Simulation summary

DFT (r2SCAN) gives In2AlN2As in Imm2, orthorhombic a unit-cell edge length a of 3.688 Å, a unit cell dimension b of 10.59 Å, a lattice constant c of 5.291 Å, a crystallographic density D_x of 5.779 g/cc, an average nearest-neighbor distance ⟨d_NN⟩ of 2.075 Å and a shortest interatomic distance of 1.885 Å. DFT (r2SCAN) gives Pt4PdCu4 in I4/mmm, tetragonal a unit-cell edge length a of 8.003 Å and a lattice constant c of 3.862 Å. DFT (r2SCAN) predicts that Sc4FeGa in C2/c has a unit-cell edge length a of 7.845 Å, a unit cell dimension b of 11.55 Å, a lattice constant c of 5.644 Å, a crystallographic density D_x of 4.118 g/cc, an average nearest-neighbor distance ⟨d_NN⟩ of 2.617 Å and a lattice angle β of the conventional cell of 105.7 °. DFT (r2SCAN) predicts that the point defect La_Y (3-fold site) in Y5Ir2Ga in Fmmm, orthorhombic (1 in 20) has a unit-cell edge length a of 10.88 Å, a unit cell dimension b of 10.91 Å, a lattice constant c of 13.36 Å, a mean dopant–neighbour distance over the 3 closest atoms of 2.966 Å and a volumetric strain based on volume per atom of 0.812 %.